At the r2SCAN, of the electrons alone, at long wavelengths level, rhombohedral Nb2Lu4O11 in R32, No. 155 shows a RI of 1.976 and a Δn of 0.044.
At the r2SCAN, of the electrons alone, at long wavelengths level, monoclinic CaTaO4H in Pc, No. 7 shows a RI of 1.996 and a Δn of 0.140.
According to r2SCAN, of the electrons alone, at long wavelengths, cubic ZrMgCl6 in Fm-3m, No. 225 has a RI of 1.710 and a Δn of 0.000.
According to r2SCAN, of the electrons alone, at long wavelengths, monoclinic LuGeF7 in P21/c, No. 14 has a RI of 1.495 and a Δn of 0.007.
At the r2SCAN, of the electrons alone, at long wavelengths level, rhombohedral Re3Li2CsO12 in R-3c, No. 167 shows a RI of 1.577 and a Δn of 0.027.
According to r2SCAN, of the electrons alone, at long wavelengths, orthorhombic Na5HP2O8 in Pmn21, No. 31 has a RI of 1.463 and a Δn of 0.023.
At the r2SCAN, of the electrons alone level, Tl2SrCl4 in I4/mmm shows a RI of 1.927 and a Δn of 0.084.
According to r2SCAN, of the electrons alone, at long wavelengths, LiCa2AuP2 in Pnma has a RI of 3.201 and a Δn of 0.263.
At the r2SCAN, of the electrons alone, at long wavelengths level, monoclinic CsInO4H4 in C2, No. 5 shows a RI of 1.678 and a Δn of 0.023.
According to r2SCAN, of the electrons alone, at long wavelengths, monoclinic Pb2Rb2Si4O11 in C2, No. 5 has a RI of 1.670 and a Δn of 0.074.
According to r2SCAN, of the electrons alone, at long wavelengths, perovskite holmium scandium oxide has a RI of 2.085 and a Δn of 0.056.
According to r2SCAN, of the electrons alone, orthorhombic AuNaTe in Pmma, No. 51 has a RI of 2.583.
According to r2SCAN, of the electrons alone, at long wavelengths, cubic trisodium trithioarsenite in P213, No. 198 has a RI of 2.038 and a Δn of 0.000.
According to r2SCAN, of the electrons alone, at long wavelengths, rhombohedral magnesium carbodiimide in R3m, No. 160 has a RI of 1.665 and a Δn of 0.376.
According to r2SCAN, of the electrons alone, at long wavelengths, orthorhombic CuLuPbSe2S in Pnma, No. 62 has a RI of 2.931 and a Δn of 0.108.
According to r2SCAN, of the electrons alone, at long wavelengths, YB3O6 in P-6m2 has a RI of 1.493 and a Δn of 0.019.